First-principles data

| Crystal | Space group | System | Theory | Remark | Log10 of the solubility in N atoms per host atom (100 °C) | Log10 of the solubility in N atoms per host atom (400 °C) | Log10 of the solubility in N atoms per host atom (800 °C) |
|---|---|---|---|---|---|---|---|
| orthorhombic Mo2C | Pbcn | N at an interstitial site, N takes a site of C and pushes that atom out, under 1 bar of N2, if no compound forms | DFT-r2SCAN | not checked against measurements; the lowest interstitial has a host atom off its site, which may take a high barrier to reach; in the undisturbed crystal it would dissolve less, bind to vacancies more strongly and perhaps move faster | -13.1 | -9.3 | -7.4 |
| trigonal Ni2Al3 | P-3m1 | N at an interstitial site, under 1 bar each of NH3 and H2, if no compound forms | RPBE on rescaled r²SCAN geometries | not checked against measurements; the lowest interstitial has a host atom off its site, which may take a high barrier to reach; in the undisturbed crystal it would dissolve less, bind to vacancies more strongly and perhaps move faster | -18.9 | -9.6 | -5.1 |